Relaxed structures from a DFT study of SiH2I2 adsorbed on Co/Si-terminated CoSi(100) precovered with 1.9 (Cp) per nm²

They can include metastable forms and reference structures, such as a clean host or a free molecule. Learned potentials proposed many of the starting structures, and made any amorphous part.

A slab (C15Co64H17I2Si65), relaxed in rev-vdW-DF2 with the first 64 atoms held:
163
Lattice="12.4992 0 0 0 12.4992 0 0 0 27.5" pbc="T T F"
Co 0 2.219 6
Co 6.25 2.219 6
Co 3.125 5.344 6
Co 9.374 5.344 6
Co 0 8.469 6
Co 6.25 8.469 6
Co 3.125 11.594 6
Co 9.374 11.594 6
Si 0.983 0 6.055
Si 7.232 0 6.055
Si 4.107 3.125 6.055
Si 10.357 3.125 6.055
Si 0.983 6.25 6.055
Si 7.232 6.25 6.055
Si 4.107 9.374 6.055
Si 10.357 9.374 6.055
Si 4.687 0.58 6.874
Si 10.937 0.58 6.874
Co 2.468 1.562 6.929
Co 8.718 1.562 6.929
Si 1.562 3.704 6.874
Si 7.812 3.704 6.874
Co 5.593 4.687 6.929
Co 11.842 4.687 6.929
Si 4.687 6.829 6.874
Si 10.937 6.829 6.874
Co 2.468 7.812 6.929
Co 8.718 7.812 6.929
Si 1.562 9.954 6.874
Si 7.812 9.954 6.874
Co 5.593 10.937 6.929
Co 11.842 10.937 6.929
Co 4.687 2.468 8.21
Co 10.937 2.468 8.21
Co 1.562 5.593 8.21
Co 7.812 5.593 8.21
Co 4.687 8.718 8.21
Co 10.937 8.718 8.21
Co 1.562 11.842 8.21
Co 7.812 11.842 8.21
Si 0.58 1.562 8.264
Si 6.829 1.562 8.264
Si 3.704 4.687 8.264
Si 9.954 4.687 8.264
Si 0.58 7.812 8.264
Si 6.829 7.812 8.264
Si 3.704 10.937 8.264
Si 9.954 10.937 8.264
Co 5.344 0 9.138
Co 11.594 0 9.138
Si 3.125 0.983 9.084
Si 9.374 0.983 9.084
Co 2.219 3.125 9.138
Co 8.469 3.125 9.138
Si 0 4.107 9.084
Si 6.25 4.107 9.084
Co 5.344 6.25 9.138
Co 11.594 6.25 9.138
Si 3.125 7.232 9.084
Si 9.374 7.232 9.084
Co 2.219 9.374 9.138
Co 8.469 9.374 9.138
Si 0 10.357 9.084
Si 6.25 10.357 9.084
Co 0.015 2.213 10.411
Co 6.262 2.213 10.411
Co 9.388 5.346 10.419
Co 3.14 5.352 10.421
Co 0.025 8.474 10.415
Co 6.269 8.483 10.425
Co 3.145 11.602 10.422
Co 9.387 11.595 10.421
Si 4.106 3.133 10.473
Si 10.36 3.125 10.491
Si 0.986 6.239 10.494
Si 7.238 6.254 10.48
Si 4.111 9.392 10.494
Si 10.36 9.377 10.485
Si 0.985 12.485 10.491
Si 7.236 12.481 10.499
Si 4.701 0.562 11.311
Si 10.945 0.568 11.278
Co 2.465 1.552 11.33
Co 8.716 1.572 11.337
Si 1.572 3.671 11.342
Si 7.817 3.696 11.309
Co 11.854 4.644 11.314
Co 5.6 4.671 11.291
Si 4.696 6.812 11.299
Si 10.957 6.819 11.273
Co 2.47 7.8 11.345
Co 8.738 7.801 11.321
Si 1.587 9.925 11.349
Si 7.827 9.925 11.349
Co 11.853 10.896 11.322
Co 5.593 10.925 11.372
Co 4.73 2.498 12.565
Co 10.976 2.477 12.596
Co 1.579 5.556 12.588
Co 7.841 5.583 12.582
Co 4.729 8.712 12.575
Co 11.009 8.733 12.583
Co 1.587 11.815 12.587
Co 7.829 11.802 12.614
Si 6.845 1.523 12.764
Si 0.594 1.551 12.832
Si 9.966 4.64 12.841
Si 0.616 7.792 12.845
Si 6.847 7.806 12.791
Si 9.962 10.877 12.842
Si 3.715 4.647 12.875
Si 3.732 10.895 12.913
Co 11.575 6.207 13.343
Si 3.218 0.884 13.424
Si 9.465 0.869 13.43
Si 6.289 4.08 13.445
Co 5.348 6.194 13.421
Si 9.494 7.139 13.421
Co 11.57 12.462 13.351
Si 3.231 7.128 13.46
Co 5.355 12.472 13.491
Co 2.279 2.969 13.554
Co 8.467 3.004 13.602
Si 0.036 4.063 13.584
Co 2.28 9.231 13.567
Co 8.52 9.221 13.552
Si 0.044 10.32 13.571
Si 6.276 10.281 13.665
H 9.101 3.615 14.861
C 1.344 2.828 15.45
C 1.325 9.098 15.459
C 7.961 9.789 15.464
H 1.212 1.763 15.64
Si 7.943 2.403 15.631
C 0.202 3.794 15.576
C 8.448 8.46 15.632
C 6.453 9.748 15.584
C 0.173 10.053 15.566
C 2.545 3.555 15.669
H 1.207 8.033 15.659
C 2.513 9.845 15.684
H 8.522 10.693 15.711
I 5.777 0.798 15.927
H 3.517 3.105 15.877
C 7.302 7.605 15.948
C 6.158 8.348 15.928
H 3.489 9.415 15.903
H 11.748 3.445 15.99
H 9.465 8.231 15.956
H 11.71 9.707 15.959
C 2.182 4.906 16.06
C 0.819 5.032 16.065
H 7.367 6.535 16.145
H 5.155 7.957 16.104
C 2.131 11.193 16.066
C 0.766 11.301 16.058
H 5.984 10.516 16.212
H 2.899 5.689 16.306
H 0.254 5.939 16.287
H 2.835 11.987 16.317
H 0.186 12.201 16.27
H 7.49 3.344 16.707
I 9.64 1.019 16.955

A slab (C15Co64H17I2Si65), relaxed in rev-vdW-DF2 with the first 64 atoms held:
163
Lattice="12.4992 0 0 0 12.4992 0 0 0 27.5" pbc="T T F"
Co 0 2.219 6
Co 6.25 2.219 6
Co 3.125 5.344 6
Co 9.374 5.344 6
Co 0 8.469 6
Co 6.25 8.469 6
Co 3.125 11.594 6
Co 9.374 11.594 6
Si 0.983 0 6.055
Si 7.232 0 6.055
Si 4.107 3.125 6.055
Si 10.357 3.125 6.055
Si 0.983 6.25 6.055
Si 7.232 6.25 6.055
Si 4.107 9.374 6.055
Si 10.357 9.374 6.055
Si 4.687 0.58 6.874
Si 10.937 0.58 6.874
Co 2.468 1.562 6.929
Co 8.718 1.562 6.929
Si 1.562 3.704 6.874
Si 7.812 3.704 6.874
Co 5.593 4.687 6.929
Co 11.842 4.687 6.929
Si 4.687 6.829 6.874
Si 10.937 6.829 6.874
Co 2.468 7.812 6.929
Co 8.718 7.812 6.929
Si 1.562 9.954 6.874
Si 7.812 9.954 6.874
Co 5.593 10.937 6.929
Co 11.842 10.937 6.929
Co 4.687 2.468 8.21
Co 10.937 2.468 8.21
Co 1.562 5.593 8.21
Co 7.812 5.593 8.21
Co 4.687 8.718 8.21
Co 10.937 8.718 8.21
Co 1.562 11.842 8.21
Co 7.812 11.842 8.21
Si 0.58 1.562 8.264
Si 6.829 1.562 8.264
Si 3.704 4.687 8.264
Si 9.954 4.687 8.264
Si 0.58 7.812 8.264
Si 6.829 7.812 8.264
Si 3.704 10.937 8.264
Si 9.954 10.937 8.264
Co 5.344 0 9.138
Co 11.594 0 9.138
Si 3.125 0.983 9.084
Si 9.374 0.983 9.084
Co 2.219 3.125 9.138
Co 8.469 3.125 9.138
Si 0 4.107 9.084
Si 6.25 4.107 9.084
Co 5.344 6.25 9.138
Co 11.594 6.25 9.138
Si 3.125 7.232 9.084
Si 9.374 7.232 9.084
Co 2.219 9.374 9.138
Co 8.469 9.374 9.138
Si 0 10.357 9.084
Si 6.25 10.357 9.084
Co 0.013 2.222 10.422
Co 6.265 2.214 10.415
Co 3.149 5.35 10.415
Co 9.39 5.351 10.418
Co 0.018 8.464 10.414
Co 6.27 8.464 10.418
Co 3.144 11.604 10.423
Co 9.389 11.607 10.425
Si 0.988 0.01 10.487
Si 4.103 3.115 10.499
Si 10.35 3.12 10.507
Si 0.996 6.246 10.475
Si 7.239 6.247 10.483
Si 4.116 9.374 10.487
Si 10.357 9.376 10.47
Si 7.234 12.496 10.502
Si 4.7 0.561 11.291
Si 10.939 0.56 11.309
Si 1.586 3.681 11.323
Si 7.831 3.689 11.328
Co 5.599 4.657 11.297
Co 11.838 4.681 11.325
Si 4.701 6.808 11.3
Si 10.954 6.812 11.308
Co 8.736 7.804 11.324
Si 1.584 9.941 11.296
Si 7.825 9.922 11.337
Co 5.611 10.886 11.321
Co 11.851 10.908 11.283
Co 2.471 1.538 11.386
Co 8.72 1.542 11.383
Co 2.474 7.823 11.35
Co 10.956 2.448 12.609
Co 4.713 2.457 12.601
Co 1.615 5.604 12.567
Co 7.856 5.623 12.586
Co 4.729 8.712 12.586
Co 10.991 8.741 12.572
Co 1.601 11.802 12.573
Co 7.843 11.805 12.587
Si 0.595 1.524 12.828
Si 6.858 1.538 12.846
Si 0.592 7.769 12.756
Si 6.847 7.814 12.814
Si 3.718 10.903 12.846
Si 9.953 10.909 12.836
Si 3.727 4.643 12.875
Si 9.982 4.651 12.893
Co 5.372 12.424 13.338
Si 0.07 4.052 13.425
Si 6.318 4.082 13.431
Co 5.344 6.196 13.417
Si 9.49 7.149 13.433
Si 0.05 10.302 13.415
Co 11.624 12.4 13.38
Co 2.191 3.073 13.53
Co 8.454 3.081 13.525
Co 11.625 6.179 13.507
Si 3.239 7.133 13.473
Si 3.247 0.857 13.601
Si 9.479 0.862 13.627
Co 2.223 9.247 13.62
Co 8.521 9.228 13.556
Si 6.325 10.298 13.615
H 2.778 9.911 14.892
C 1.956 2.158 15.456
C 8.206 2.24 15.461
C 8.014 9.87 15.464
C 2.909 1.017 15.596
C 9.153 1.094 15.623
H 0.882 2.032 15.594
H 7.133 2.129 15.619
Si 1.527 8.746 15.616
C 6.512 9.99 15.589
C 2.678 3.355 15.692
C 8.944 3.433 15.674
C 8.361 8.509 15.682
H 8.686 10.7 15.672
H 8.505 4.417 15.843
H 2.227 4.329 15.884
I 12.314 6.666 15.946
H 2.547 0.054 15.976
C 7.133 7.788 16.017
H 9.355 8.189 15.999
C 6.074 8.65 16.003
H 8.782 0.159 16.057
C 4.14 1.622 16.116
C 10.388 1.697 16.141
C 4.02 2.986 16.111
C 10.28 3.059 16.111
H 6.104 10.855 16.131
H 7.083 6.721 16.234
H 5.033 8.382 16.184
H 5.047 1.058 16.338
H 11.286 1.126 16.381
H 4.803 3.7 16.365
H 11.068 3.768 16.364
I 12.46 10.547 16.643
H 2.337 8.419 16.835

A slab (C15Co64H17I2Si65), relaxed in rev-vdW-DF2 with the first 64 atoms held:
163
Lattice="12.4992 0 0 0 12.4992 0 0 0 27.5" pbc="T T F"
Co 0 2.219 6
Co 6.25 2.219 6
Co 3.125 5.344 6
Co 9.374 5.344 6
Co 0 8.469 6
Co 6.25 8.469 6
Co 3.125 11.594 6
Co 9.374 11.594 6
Si 0.983 0 6.055
Si 7.232 0 6.055
Si 4.107 3.125 6.055
Si 10.357 3.125 6.055
Si 0.983 6.25 6.055
Si 7.232 6.25 6.055
Si 4.107 9.374 6.055
Si 10.357 9.374 6.055
Si 4.687 0.58 6.874
Si 10.937 0.58 6.874
Co 2.468 1.562 6.929
Co 8.718 1.562 6.929
Si 1.562 3.704 6.874
Si 7.812 3.704 6.874
Co 5.593 4.687 6.929
Co 11.842 4.687 6.929
Si 4.687 6.829 6.874
Si 10.937 6.829 6.874
Co 2.468 7.812 6.929
Co 8.718 7.812 6.929
Si 1.562 9.954 6.874
Si 7.812 9.954 6.874
Co 5.593 10.937 6.929
Co 11.842 10.937 6.929
Co 4.687 2.468 8.21
Co 10.937 2.468 8.21
Co 1.562 5.593 8.21
Co 7.812 5.593 8.21
Co 4.687 8.718 8.21
Co 10.937 8.718 8.21
Co 1.562 11.842 8.21
Co 7.812 11.842 8.21
Si 0.58 1.562 8.264
Si 6.829 1.562 8.264
Si 3.704 4.687 8.264
Si 9.954 4.687 8.264
Si 0.58 7.812 8.264
Si 6.829 7.812 8.264
Si 3.704 10.937 8.264
Si 9.954 10.937 8.264
Co 5.344 0 9.138
Co 11.594 0 9.138
Si 3.125 0.983 9.084
Si 9.374 0.983 9.084
Co 2.219 3.125 9.138
Co 8.469 3.125 9.138
Si 0 4.107 9.084
Si 6.25 4.107 9.084
Co 5.344 6.25 9.138
Co 11.594 6.25 9.138
Si 3.125 7.232 9.084
Si 9.374 7.232 9.084
Co 2.219 9.374 9.138
Co 8.469 9.374 9.138
Si 0 10.357 9.084
Si 6.25 10.357 9.084
Co 0.014 2.213 10.413
Co 6.264 2.214 10.412
Co 9.388 5.345 10.42
Co 3.139 5.351 10.421
Co 0.025 8.473 10.414
Co 6.268 8.482 10.424
Co 3.143 11.602 10.42
Co 9.387 11.597 10.419
Si 4.106 3.133 10.474
Si 10.359 3.126 10.494
Si 0.985 6.238 10.494
Si 7.238 6.253 10.481
Si 4.11 9.39 10.492
Si 10.36 9.377 10.483
Si 0.984 12.485 10.491
Si 7.236 12.483 10.499
Si 4.701 0.564 11.308
Si 10.943 0.57 11.28
Co 2.466 1.553 11.329
Co 8.718 1.572 11.343
Si 1.573 3.671 11.343
Si 7.817 3.697 11.311
Co 11.853 4.645 11.316
Co 5.6 4.672 11.291
Si 4.695 6.811 11.299
Si 10.956 6.819 11.273
Co 2.469 7.8 11.344
Co 8.737 7.8 11.321
Si 1.586 9.925 11.348
Si 7.825 9.925 11.344
Co 11.852 10.897 11.319
Co 5.592 10.923 11.366
Co 4.732 2.5 12.568
Co 10.978 2.481 12.603
Co 1.58 5.557 12.589
Co 7.841 5.583 12.585
Co 4.728 8.712 12.573
Co 11.009 8.734 12.581
Co 1.584 11.815 12.587
Co 7.828 11.8 12.609
Si 6.846 1.522 12.768
Si 0.595 1.551 12.831
Si 9.963 4.641 12.85
Si 0.615 7.792 12.844
Si 6.847 7.806 12.794
Si 9.965 10.88 12.838
Si 3.714 4.646 12.876
Si 3.729 10.894 12.907
Co 11.574 6.209 13.344
Si 3.219 0.881 13.42
Si 9.464 0.871 13.437
Si 6.29 4.083 13.446
Co 5.346 6.195 13.419
Si 9.493 7.143 13.422
Co 11.569 12.464 13.351
Si 3.23 7.128 13.459
Co 8.522 9.229 13.544
Co 5.355 12.464 13.479
Co 2.28 2.964 13.556
Co 8.461 3.001 13.613
Si 0.04 4.07 13.587
Co 2.279 9.232 13.565
Si 0.043 10.319 13.569
Si 6.271 10.279 13.657
H 9.11 3.55 14.898
C 1.342 2.819 15.448
C 7.961 9.827 15.45
C 1.328 9.093 15.456
H 1.197 1.755 15.63
Si 7.941 2.356 15.64
C 0.212 3.801 15.579
C 8.471 8.507 15.622
C 6.454 9.759 15.574
C 0.171 10.044 15.566
C 2.553 3.528 15.673
H 1.214 8.028 15.657
C 2.512 9.846 15.682
H 8.507 10.742 15.684
I 5.774 0.743 15.909
H 3.519 3.067 15.882
C 7.34 7.634 15.934
H 9.491 8.293 15.945
C 6.183 8.355 15.917
H 3.49 9.419 15.902
H 11.752 3.47 15.995
H 11.71 9.689 15.956
C 2.208 4.882 16.069
C 0.847 5.028 16.073
H 7.424 6.566 16.128
H 5.187 7.947 16.093
C 2.124 11.191 16.067
C 0.759 11.292 16.061
H 5.974 10.519 16.203
H 2.939 5.651 16.321
H 0.296 5.942 16.301
H 2.824 11.988 16.32
H 0.175 12.189 16.277
H 8.855 1.521 16.488
I 7.14 4.017 17.372

A slab (C15Co64H17I2Si65), relaxed in rev-vdW-DF2 with the first 64 atoms held:
163
Lattice="12.4992 0 0 0 12.4992 0 0 0 27.5" pbc="T T F"
Co 0 2.219 6
Co 6.25 2.219 6
Co 3.125 5.344 6
Co 9.374 5.344 6
Co 0 8.469 6
Co 6.25 8.469 6
Co 3.125 11.594 6
Co 9.374 11.594 6
Si 0.983 0 6.055
Si 7.232 0 6.055
Si 4.107 3.125 6.055
Si 10.357 3.125 6.055
Si 0.983 6.25 6.055
Si 7.232 6.25 6.055
Si 4.107 9.374 6.055
Si 10.357 9.374 6.055
Si 4.687 0.58 6.874
Si 10.937 0.58 6.874
Co 2.468 1.562 6.929
Co 8.718 1.562 6.929
Si 1.562 3.704 6.874
Si 7.812 3.704 6.874
Co 5.593 4.687 6.929
Co 11.842 4.687 6.929
Si 4.687 6.829 6.874
Si 10.937 6.829 6.874
Co 2.468 7.812 6.929
Co 8.718 7.812 6.929
Si 1.562 9.954 6.874
Si 7.812 9.954 6.874
Co 5.593 10.937 6.929
Co 11.842 10.937 6.929
Co 4.687 2.468 8.21
Co 10.937 2.468 8.21
Co 1.562 5.593 8.21
Co 7.812 5.593 8.21
Co 4.687 8.718 8.21
Co 10.937 8.718 8.21
Co 1.562 11.842 8.21
Co 7.812 11.842 8.21
Si 0.58 1.562 8.264
Si 6.829 1.562 8.264
Si 3.704 4.687 8.264
Si 9.954 4.687 8.264
Si 0.58 7.812 8.264
Si 6.829 7.812 8.264
Si 3.704 10.937 8.264
Si 9.954 10.937 8.264
Co 5.344 0 9.138
Co 11.594 0 9.138
Si 3.125 0.983 9.084
Si 9.374 0.983 9.084
Co 2.219 3.125 9.138
Co 8.469 3.125 9.138
Si 0 4.107 9.084
Si 6.25 4.107 9.084
Co 5.344 6.25 9.138
Co 11.594 6.25 9.138
Si 3.125 7.232 9.084
Si 9.374 7.232 9.084
Co 2.219 9.374 9.138
Co 8.469 9.374 9.138
Si 0 10.357 9.084
Si 6.25 10.357 9.084
Co 0.021 2.222 10.423
Co 6.267 2.22 10.415
Co 3.151 5.348 10.414
Co 9.385 5.351 10.415
Co 0.013 8.467 10.414
Co 6.267 8.464 10.415
Co 3.139 11.601 10.424
Co 9.39 11.604 10.423
Si 0.992 0.009 10.493
Si 4.109 3.114 10.504
Si 10.356 3.13 10.487
Si 7.233 6.235 10.494
Si 0.995 6.255 10.468
Si 4.111 9.379 10.494
Si 10.355 9.381 10.477
Si 7.23 12.492 10.496
Si 4.691 0.569 11.29
Si 10.951 0.562 11.301
Co 8.723 1.548 11.348
Si 1.589 3.693 11.303
Si 7.826 3.67 11.346
Co 5.605 4.642 11.326
Co 11.836 4.686 11.306
Si 4.704 6.822 11.281
Si 10.949 6.812 11.306
Co 2.472 7.831 11.34
Co 8.723 7.797 11.337
Si 1.569 9.942 11.313
Si 7.828 9.918 11.344
Co 5.603 10.894 11.319
Co 11.847 10.915 11.294
Co 2.487 1.544 11.384
Co 4.724 2.467 12.613
Co 10.991 2.474 12.59
Co 1.611 5.617 12.557
Co 7.833 5.56 12.586
Co 4.737 8.736 12.604
Co 10.981 8.732 12.575
Co 1.584 11.804 12.582
Co 7.835 11.805 12.581
Si 0.613 1.527 12.817
Si 3.72 4.65 12.829
Si 0.589 7.78 12.772
Si 6.853 7.799 12.834
Si 6.85 1.557 12.854
Si 9.972 4.642 12.879
Si 3.703 10.908 12.863
Si 9.966 10.887 12.875
Co 5.348 12.45 13.332
Si 0.079 4.061 13.398
Co 5.331 6.212 13.355
Si 3.238 7.136 13.429
Si 9.481 7.115 13.437
Co 11.594 12.437 13.417
Si 9.486 0.873 13.459
Co 2.179 3.1 13.523
Co 11.628 6.157 13.486
Si 0.036 10.317 13.454
Si 3.22 0.872 13.626
Co 8.541 2.977 13.551
Si 6.298 4.059 13.597
Co 2.206 9.237 13.646
Co 8.539 9.206 13.56
Si 6.299 10.319 13.582
H 2.819 9.781 14.958
C 7.592 9.071 15.448
C 2.858 2.554 15.457
C 7.658 2.861 15.462
C 2.794 1.055 15.559
H 3.776 3.118 15.598
C 6.52 3.831 15.598
H 7.435 8.009 15.632
C 6.472 10.065 15.575
H 7.531 1.8 15.678
C 1.562 3.074 15.68
C 8.861 3.595 15.65
Si 1.77 8.465 15.658
C 8.81 9.766 15.677
H 9.836 3.151 15.848
C 1.398 0.786 15.944
I 12.214 6.666 15.922
H 9.77 9.294 15.892
C 0.689 1.949 16.005
H 1.359 4.11 15.955
C 8.504 4.949 16.041
H 5.511 9.744 15.996
H 3.576 0.539 16.135
H 5.594 3.49 16.071
C 7.143 5.073 16.068
C 8.48 11.125 16.067
C 7.121 11.287 16.066
H 0.999 12.286 16.101
H 12.122 2.035 16.219
H 9.224 5.732 16.28
H 6.58 5.978 16.3
H 9.217 11.888 16.319
H 6.581 12.208 16.29
H 2.767 7.638 16.418
I 0.916 9.896 17.563

A slab (C15Co64H17I2Si65), relaxed in rev-vdW-DF2 with the first 64 atoms held:
163
Lattice="12.4992 0 0 0 12.4992 0 0 0 27.5" pbc="T T F"
Co 0 2.219 6
Co 6.25 2.219 6
Co 3.125 5.344 6
Co 9.374 5.344 6
Co 0 8.469 6
Co 6.25 8.469 6
Co 3.125 11.594 6
Co 9.374 11.594 6
Si 0.983 0 6.055
Si 7.232 0 6.055
Si 4.107 3.125 6.055
Si 10.357 3.125 6.055
Si 0.983 6.25 6.055
Si 7.232 6.25 6.055
Si 4.107 9.374 6.055
Si 10.357 9.374 6.055
Si 4.687 0.58 6.874
Si 10.937 0.58 6.874
Co 2.468 1.562 6.929
Co 8.718 1.562 6.929
Si 1.562 3.704 6.874
Si 7.812 3.704 6.874
Co 5.593 4.687 6.929
Co 11.842 4.687 6.929
Si 4.687 6.829 6.874
Si 10.937 6.829 6.874
Co 2.468 7.812 6.929
Co 8.718 7.812 6.929
Si 1.562 9.954 6.874
Si 7.812 9.954 6.874
Co 5.593 10.937 6.929
Co 11.842 10.937 6.929
Co 4.687 2.468 8.21
Co 10.937 2.468 8.21
Co 1.562 5.593 8.21
Co 7.812 5.593 8.21
Co 4.687 8.718 8.21
Co 10.937 8.718 8.21
Co 1.562 11.842 8.21
Co 7.812 11.842 8.21
Si 0.58 1.562 8.264
Si 6.829 1.562 8.264
Si 3.704 4.687 8.264
Si 9.954 4.687 8.264
Si 0.58 7.812 8.264
Si 6.829 7.812 8.264
Si 3.704 10.937 8.264
Si 9.954 10.937 8.264
Co 5.344 0 9.138
Co 11.594 0 9.138
Si 3.125 0.983 9.084
Si 9.374 0.983 9.084
Co 2.219 3.125 9.138
Co 8.469 3.125 9.138
Si 0 4.107 9.084
Si 6.25 4.107 9.084
Co 5.344 6.25 9.138
Co 11.594 6.25 9.138
Si 3.125 7.232 9.084
Si 9.374 7.232 9.084
Co 2.219 9.374 9.138
Co 8.469 9.374 9.138
Si 0 10.357 9.084
Si 6.25 10.357 9.084
Co 0.017 2.216 10.424
Co 6.265 2.221 10.414
Co 3.137 5.351 10.427
Co 9.388 5.353 10.42
Co 0.019 8.472 10.418
Co 6.272 8.472 10.419
Co 3.138 11.597 10.42
Co 9.386 11.595 10.421
Si 4.11 3.13 10.491
Si 10.355 3.129 10.483
Si 7.235 6.242 10.493
Si 0.989 6.252 10.491
Si 4.11 9.381 10.487
Si 10.358 9.376 10.49
Si 0.983 12.491 10.494
Si 7.232 12.488 10.492
Si 4.696 0.578 11.275
Si 10.943 0.571 11.28
Co 8.721 1.55 11.333
Co 2.475 1.56 11.329
Si 1.579 3.696 11.326
Si 7.828 3.675 11.343
Co 5.602 4.651 11.319
Co 11.854 4.659 11.287
Si 4.702 6.823 11.282
Si 10.95 6.813 11.294
Co 2.48 7.812 11.339
Co 8.732 7.801 11.345
Si 1.576 9.93 11.343
Si 7.828 9.923 11.349
Co 5.6 10.903 11.318
Co 11.848 10.897 11.32
Co 4.745 2.496 12.6
Co 10.989 2.497 12.592
Co 1.602 5.604 12.606
Co 7.83 5.565 12.585
Co 4.754 8.744 12.592
Co 10.999 8.721 12.594
Co 1.575 11.822 12.59
Co 7.823 11.814 12.588
Si 0.606 1.533 12.84
Si 6.855 1.552 12.829
Si 0.608 7.8 12.833
Si 6.865 7.801 12.834
Si 9.965 4.648 12.868
Si 3.725 4.651 12.861
Si 3.713 10.896 12.854
Si 9.958 10.885 12.857
Co 5.34 6.218 13.349
Co 5.322 12.478 13.343
Co 11.572 12.469 13.346
Si 3.228 0.894 13.418
Si 9.477 0.875 13.436
Si 0.063 4.081 13.426
Co 11.597 6.186 13.391
Si 3.251 7.152 13.44
Co 2.209 3.025 13.521
Co 8.534 2.971 13.544
Si 9.491 7.118 13.459
Si 6.303 4.076 13.581
Co 2.273 9.229 13.558
Co 8.532 9.212 13.565
Si 0.035 10.332 13.576
Si 6.285 10.341 13.584
C 7.612 2.801 15.433
C 7.559 9.047 15.439
C 1.3 9.08 15.435
H 7.465 1.737 15.618
C 6.486 3.785 15.569
H 1.118 8.022 15.62
H 7.382 7.987 15.617
C 0.204 10.096 15.57
C 6.462 10.062 15.574
C 8.824 3.51 15.659
C 8.79 9.719 15.671
C 2.532 9.756 15.654
H 9.79 3.047 15.86
H 9.728 9.213 15.897
H 3.479 9.264 15.87
H 5.525 3.442 15.968
H 5.502 9.755 16.004
H 11.745 9.792 16.003
I 1.95 2.726 16.147
C 8.481 4.86 16.071
C 7.12 5.006 16.082
C 2.231 11.12 16.054
C 8.487 11.08 16.08
C 0.876 11.307 16.059
C 7.132 11.267 16.081
H 9.21 5.633 16.314
H 6.571 5.921 16.307
H 9.237 11.833 16.325
H 2.982 11.876 16.284
H 0.358 12.245 16.265
H 6.61 12.2 16.3
I 3.414 6.426 17.169
Si 3.173 4.091 17.864
H 4.527 3.514 18.075
H 2.347 4.024 19.099
